Computed values

compound & symmetry & method & result \\
\hline
cobalt tin oxide CoSn$_2$O$_6$ & Pbcn & r²SCAN+U+rVV10 & net moment 0.00 μB/atom \\
scandium tantalum germanide ScTa$_6$Ge & Cmcm & DFT-r2SCAN & energy of formation -0.22 eV/atom \\
InRhF6 & R-3 & DFT-r2SCAN & calculated band gap 2.19 eV \\
Cs2KAs & P63/mmc & r²SCAN+rVV10 & density 3.68 g/cm³; cohesive energy 1.86 eV/atom \\